BAs (F-43m) with Ge on 1.56% of the B sites (5.7×10²⁰ cm⁻³), periodic array of neutral dopants, at the undoped r2SCAN lattice, no spin-orbit coupling
functional: LAK on r2SCAN geometries
remark: not checked against measurements
ratio of doped to pristine band group velocity at the Fermi level, with supercell folding corrected for: 0.99
spectral weight retained by the unfolded band at EF: 71 %
proportion of the band's wavefunction weight on Ge sites at E = EF: 6.9 %
pre-doping band weight on the replaced atom at EF: 0.7 %

amorphous oxide of Ga and Zn in the atomic ratio 1:5, Ga atom (bonded to 4 O at 1.82 to 1.88 Å), defect-free, quenched sample 5
functional: LAK on r2SCAN geometries
remark: such values missed their lab check; a learned potential made the glass
nuclear quadrupole coupling constant C_Q of ⁷¹Ga: 11.2 MHz

monoclinic (P21/c) ZrO2 with Sc on 12.5% of the cation sites and compensating vacancies on 3.12% of the O sites, clamped to the polar phase's (001) plane at 0% biaxial strain, in its own lowest orientation, one quasi-random Zr28Sc4O62 cell
functional: r2SCAN+rVV10
remark: not checked against measurements
energy relative to the polar o-phase (Pca2_1) film: -21.7 meV per formula unit

aqueous acid attack by H3O⁺ on cluster-modeled TiO2 (Ti(OH)3-OTi(OH)3) with hydrolytic Ti-O bond rupture, 3 further explicit waters, etchant at 1 mol/L, hydrolysis
functional: LC-ωPBE-D3(BJ)/SMD//B3LYP-D4
remark: this method missed its lab check; the change with temperature is unreliable; the metal has fewer neighbors than in many solids, so may react far more easily than its film; the metal may hold too few waters; ωB97M-V's barriers on metals are below measured ones; forms with a further bridge, which can be much lower, were left out
log10 of the reaction rate per bond in 1/s from the Eyring equation at 80 °C with 1 M etchant: 7.5
log10 of the reaction rate per bond in 1/s from the Eyring equation at 160 °C with 1 M etchant: 6.4

the reaction MoI2* + H* → MoI* + HI* on Mo(111)
functional: optB88-vdW//rev-vdW-DF2
remark: the same calculation in rev-vdW-DF2 missed its lab check
reaction barrier referenced to the separately adsorbed reactants: 2.52 eV

hydroxylated α-Al2O3(0001) surface with 15.3 bridging OH groups per nm², band of the rock of CH3 bonded to Si (the 2nd highest in wavenumber of 3 such; 2 modes per cell) at the reacting site before the step O-SiMe3* + TiCl4 → O-TiCl3* + SiMe3Cl (earlier: SiMe3(NMe2) binds at O-H and loses NMe2 as HNMe2), 1.4 nm² cell
functional: r2SCAN+rVV10
assigned motion's contribution to the vibrational band: 57 %

amorphous form of InGaZnO4, In atom (bonded to 5 O; 3.78 Å from the defect) at an O vacancy holding one H (charge -1; as H on metal; the missing O was bonded to 1 In and 2 Ga; nearest metals Ga at 1.7 Å, Ga at 1.8 Å, In at 2.4 Å, Zn at 2.8 Å and Zn at 3.2 Å)
functional: HSE06 on r2SCAN geometries
remark: such values missed their lab check, which had only other elements; a learned potential made the glass; metals trap two of the electrons, and in HSE06 such forms are almost never as stable as charge +1
¹¹⁵In NMR quadrupolar coupling parameter C_Q: 232 MHz

isolated In adatom at the B-type step (triangular microfacet) on Pd(111)
functional: RPBE
remark: the same calculation in r2SCAN+rVV10 missed its lab check on barriers; the slab's magnetism may be an artefact
hopping activation energy on the upper side of the step, on the terrace: 0.080 eV
diffusion barrier for hopping along the lower step edge: 0.284 eV
Ea for step descent by hopping (initial state at the upper step edge): 0.307 eV
Ehrlich–Schwoebel barrier for hopping (step-descent saddle energy minus terrace saddle energy): 0.270 eV
step-descent barrier by exchange, from the upper step edge: 0.333 eV
ES barrier for descent by exchange, E_saddle(step) − E_saddle(terrace): 0.295 eV

tetragonal ordered AlSb0.5As0.5 (P-4m2, no. 115), antimony-site boron, an ordered alloy
functional: r2SCAN+rVV10
nearest-neighbour B–Al distance, charge state -1: 2.12 Å
displacement of B from the lattice site in charge state -1: 0.06 Å

OH/H-terminated Ge(100)-(2×1) (one of each per dimer, all OH on the same side of the dimer row), Al atom (in AlCl2; bonded to 2 Cl, and to 2 O of the surface) of the adsorbed product of the step O-H* + AlCl3 → O-AlCl2* + HCl, coverage 0.78 per nm²
functional: HSE06 ΔSCF on r2SCAN+rVV10 geometries
remark: not checked against measurements; the product may have lower forms
ΔBE(Al 2p3/2) vs. gas-phase AlCl3 (reference Al bonded to 3 Cl): -3.63 eV

TiC (Fm-3m), Fe migration by the vacancy mechanism, on C's site, paired with a vacancy of C
functional: RPBE on r2SCAN geometries
remark: the same calculation in r2SCAN missed its lab check; a lower path may be missing
diffusion activation energy at constant vacancy concentration: 1.68 eV

HfZrO4 (Pc), Ga on Hf's site next to N on O's site, an ordered alloy, in its lowest form at each charge
functional: DFT-HSE06
remark: not checked against measurements
lowest eigenvalue of the elastic dipole tensor in charge state -2, with the Fermi level at the VBM (positive for lattice expansion): -2.3 eV
elastic dipole P_mid (intermediate eigenvalue, positive for outward expansion of the crystal), charge -2, EF = VBM: 4.3 eV
largest elastic dipole eigenvalue at charge -2, Fermi energy at the valence-band maximum (positive if the lattice expands): 10.0 eV

amorphous oxide of Ga and Zn in the atomic ratio 2:1, Ga atom (bonded to 4 O at 1.83 to 1.94 Å), defect-free, quenched sample 3
functional: r2SCAN with semicore states
remark: such values missed their lab check; a learned potential made the glass
nuclear quadrupole coupling constant C_Q of ⁷¹Ga: 22.8 MHz

acetic acid adsorbed on GaN(10-10), with one NH2 on each top Ga and one H on each top N, coverage 1.01 per nm², reacted: split into C2H3O2 (unbound) and H (on N), 1 O-H bond opened
functional: HSE06-D3//r2SCAN+rVV10
remark: not checked against measurements; other products may be lower
adsorption energy with surface reaction, referenced to the gas-phase molecule (exothermic negative): -1.25 eV

a shorted capacitor of polar (Pca21) Hf0.5Zr0.5O2 (001) between Mo(110) electrodes, 8 cation planes thick, ordered alloy, bcc Mo strained to fit the film, abrupt single-domain model, polarization counted from cubic fluorite, with Al in place of the metal of the electrode's first plane at its top interface, polarized away from the top interface, at the interface that the polarization points away from
functional: r2SCAN+rVV10
remark: not checked against measurements; an electrode reconstructed
2D density of O(film)···Al(electrode) close contacts: 13.9 per nm²
shortest distance from a film oxygen atom to an electrode aluminum atom: 1.76 Å
mean contact distance d(O_film–Al_electrode): 1.88 Å
2D density of Hf(film)···Al(electrode) close contacts: 7.6 per nm²
shortest distance from a film hafnium atom to an electrode aluminum atom: 2.83 Å
mean contact distance d(Hf_film–Al_electrode): 3.22 Å

a shorted capacitor of tetragonal (P4mm) BaTiO3 (001) on SrO-ended SrRuO3(001) and under SrO-ended SrVO3(001), 17 cation planes thick, ending in TiO2, cubic perovskite SrRuO3 and cubic perovskite SrVO3 strained to fit the film, abrupt single-domain model, polarized away from the top interface, reached by spontaneous reversal from the opposite polarity, planes counted from the interface that the polarization points away from
functional: r2SCAN+rVV10
remark: not checked against measurements
out-of-plane polar off-centering of cations relative to anions in cation plane 1: 0.14 Å
out-of-plane polar off-centering of cations relative to anions in cation plane 2: 0.11 Å
out-of-plane polar off-centering of cations relative to anions in cation plane 3: 0.12 Å
out-of-plane polar off-centering of cations relative to anions in cation plane 4: 0.11 Å
out-of-plane polar off-centering of cations relative to anions in cation plane 5: 0.12 Å
out-of-plane polar off-centering of cations relative to anions in cation plane 6: 0.11 Å

gas-phase dissociative ionization e⁻ + Sb(SiMe3)Cl2 → SbCl2⁺ + SiMe3 + 2 e⁻
functional: B2GP-PLYP-D3(BJ)//ωB97X-D3(BJ)
remark: not checked against measurements
reaction threshold energy from thermochemistry at 0 K: 10.87 eV

rutile tin dioxide (P42/mnm, no. 136), complex formed by oxygen-site nitrogen and tin-site gallium, charge -1, spin 1/2, about C2v symmetry, nucleus: Sn with 5 O at 2.07 to 2.09 Å and 1 N at 2.11 Å, 2.11 Å from the atom with the most spin, mean of 2 alike
functional: DFT-HSE06
integrated spin magnetization in the atom's Voronoi volume: -0.005 electrons
l = 0 projected spin population in the atom's PAW sphere: -0.009 electrons
integrated p spin density inside the atomic PAW sphere: -0.008 electrons
d-orbital spin population in the atom's PAW sphere: 0.003 electrons
f-electron spin density integrated over the atomic PAW sphere: 0.004 electrons

near-interface Ga dangling bond backed by three N, SiO2 on the polar faces of Al0.25Ga0.75N, 0.6 Å into the Al0.25Ga0.75N from interface 1, the metal face, (0001), of Al0.25Ga0.75N against SiO2, total charge 0, reaction: among the atoms of Ga• + NH3, a step that breaks N-H and forms Ga-H
functional: HISS
remark: one path at one site in one model; not checked against measurements
energy of reaction (final minus initial state): 1.37 eV

gallium antimonide, gallium-site beryllium, charge -1, atom: Ga with 4 Sb at 2.65 to 2.67 Å, 4.3 Å from the defect
functional: PBEsol ΔSCF on r2SCAN geometries
remark: such values missed their lab check, which had only other elements; one k-point can split like atoms by about 0.3 eV
Ga 2p binding energy shift with respect to the pristine bulk: -0.20 eV

hexagonal vanadium aluminum carbide (P63/mmc, no. 194), manganese hopping between interstitial positions
functional: DFT-r2SCAN
m_Mn, lowest-energy state: 2.40 μB
defect relaxation volume in the ground state: 14.1 Å³
minimum Mn-Al distance in the ground state: 2.18 Å
minimum Mn-V distance in the ground state: 2.45 Å

C-type yttrium oxide, complex formed by an oxygen vacancy and yttrium-site germanium, charge -1, on the Y site with 6 O at 2.25 to 2.33 Å, atom: O with 1 Ge at 1.91 Å and 3 Y at 2.32 to 2.36 Å, 1.9 Å from the defect
functional: PBEsol ΔSCF on r2SCAN geometries
remark: such values missed their lab check
O 1s binding energy shift with respect to the pristine bulk: 0.19 eV

decomposition of Co(CO)3(NO)* to Co(CO)2(NO)* + CO* on Cl-covered Co/Si-terminated CoSi(100) at 6.8 Cl/nm², 1.17 nm² cell
functional: harmonic transition-state theory on RPBE//rev-vdW-DF2
remark: the surface itself rearranges; a bond is so stretched that an adsorbate may be little more than its pieces; the layer rearranges into a higher form than its reference, and a lower one may exist; may be too fast, as any rise to the separated fragments isn't counted; the reactant is unbound in this method, so this means little
log10(kf/s⁻¹) at 200 °C: 3.4
log10(kf/s⁻¹) at 300 °C: 5.3
log10(kf/s⁻¹) at 400 °C: 6.7

SiO2/strained-Si0.75Ge0.25(001) (in-plane lattice constant of Si), O atom (bonded to 2 Si at 1.60 Å with an angle of 164°; 5.5 Å from the defect's centre; 3.6 Å into the amorphous SiO2 from the interface) at interstitial H (charge +1; 4.8 Å into the amorphous SiO2 from the interface) in a stack
functional: HSE06 ΔSCF
remark: atoms' shifts narrowly missed their lab check; one small model of the interface; the alloy is an ordered stand-in
O 1s chemical shift from the average binding energy in the bulk-like region of the amorphous SiO2 in the absence of the defect: 0.54 eV

gaseous Nb(OMe)3, name: trimethoxoniobium
functional: binary-encounter-Bethe (BEB) theory on G0W0 levels//ωB97X-D3(BJ)
remark: not checked against measurements
total ionisation cross section σ_ion for 8 eV electrons: 1.12 Å²
total ionisation cross section σ_ion for 10 eV electrons: 1.94 Å²
total ionisation cross section σ_ion for 12 eV electrons: 3.01 Å²
total ionisation cross section σ_ion for 15 eV electrons: 5.08 Å²
total ionisation cross section σ_ion for 20 eV electrons: 9.27 Å²
total ionisation cross section σ_ion for 30 eV electrons: 15.2 Å²

α-cristobalite SiO2(101) with 4.9 single silanols per nm², band of the umbrella of CH3 bonded to Si (3 modes per cell) at the reacting site before the step O-SiMe3* + SiH2(NEt2)2 → O-SiH2(NEt2)* + SiMe3(NEt2) (earlier: SiMe3(NMe2) binds at O-H and loses NMe2 as HNMe2), 1.6 nm² cell
functional: DFT-PBEsol
remark: not checked against measurements; rough, from few k-points
IIR per cell (in-plane, x + y): 97 km/mol

equilibrium [MoO3(OH)]⁻ + C7H6O3 ⇌ [MoO2(C7H4O3)(OH)(H2O)]⁻ in aqueous solution, ligand, in any protonation state: salicylate
functional: ωB97M-V/SMD//B3LYP-D4 with no outer waters
remark: not checked against measurements, and ωB97M-V/SMD's mean absolute error on binding constants is 9.3 log units
log K value for the reaction at 25 °C: -2.3
standard free energy of reaction (ΔG°_r, 25 °C): 13.0 kJ/mol

the reaction Ir(EtCp)(cod)* → Ir(cod)* + (EtCp)* on Ir(211) precovered with 7.7 CO per nm², 1.82 nm² cell, cod: 1,5-cyclooctadiene
functional: harmonic transition-state theory on RPBE//rev-vdW-DF2
remark: DFT didn't follow the whole path; may be too fast, as any rise to the separated fragments isn't counted; the reactant is unbound in this method, so this means little
log10(kf/s⁻¹) at 200 °C: -1.6
log10(kf/s⁻¹) at 300 °C: 0.9
log10(kf/s⁻¹) at 400 °C: 2.7

amorphous 3:1:2 indium-gallium-zinc oxide, O atom (bonded to 3 In and 1 Zn; to 2 In and 2 Zn without the defect; 2.77 Å from the defect) at interstitial H (charge -1; as H on metal; nearest metals Zn at 1.6 Å, Zn at 1.8 Å, Zn at 3.0 Å, Zn at 3.6 Å and Ga at 3.7 Å)
functional: DFT-r2SCAN
remark: such values missed their lab check; a learned potential made the glass; usually not the lowest form at this charge; includes a lasting rearrangement of the glass; the sign means little, as η is near 1
¹⁷O quadrupolar coupling constant C_Q: 1.69 MHz
EFG tensor asymmetry: 0.94

(2×1) Si(100) with one hydrogen atom chemisorbed on each atom of the surface dimers, etch step (*Si)2(*SiH)Si• + CH2F2(g) → (*Si)2(*SiH)SiF + CH2F(g) (the dangling bond taking F from CH2F2), 1.18 nm² cell
functional: HSE06-D3(BJ)//r2SCAN+rVV10
remark: its k-points omit Γ, so the gap may be too wide
vacuum-aligned lowest unoccupied level of the product slab, free of gaseous products: -3.61 eV

P21/c-phase Hf0.5Zr0.5O2 with 3.12% of cation sites Al, 3.12% of cation sites Sc and 1.56% of O sites vacant to compensate charge, stress-free, one quasi-random Hf15Zr15AlScO63 cell
functional: DFT-PBEsol
remark: not checked against measurements
total energy difference with respect to the polar Pca2_1 polymorph: -55.5 meV per formula unit

reaction Ru(CH3)Cp(CO)2* → RuCp(CO)2* + CH3* on Ru(0001) precovered with 7.5 CO per nm², 1.59 nm² cell
functional: RPBE//rev-vdW-DF2
remark: the reactant is unbound in this method, so this means little
activation barrier relative to the adsorbed reactant: 0.47 eV